Crystal, Symmetry, Case, Theory, Remark, γ_surf [J m⁻²]
Ni5CuAl4, No. 123, "(110) surface, 4.1 Å thick film", r2SCAN, -, 1.81
lead selenide (PbSe), No. 194, "(11-20) surface, 4.2 Å thick film", PET-OMAD-S (machine-learned potential), -, 0.28
K2HgCl4, No. 12, "(001) surface, 13.8 Å thick film", HSE06, -, 0.09
VNbO4, No. 60, "(010) surface, 11.5 Å thick film", WC, doubtful: it includes the strain energy of another functional's geometry, 1.59